1. Ir(acac)3 adsorbed on Ir(211) precovered with 2.2 Si per nm², 1.82 nm² cell, acac: acetylacetonate: rev-vdW-DF2 maximum C-O bond length within the adsorbate 1.47 angstrom
2. Co(CO)$_{4}$ on the Co/Si-terminated (100) surface of CoSi at an initial CO coverage of 3.4 nm⁻², 1.17 nm² cell: rev-vdW-DF2 (remark: it may split as it lands) maximum C-O bond length within the adsorbate 1.27 angstrom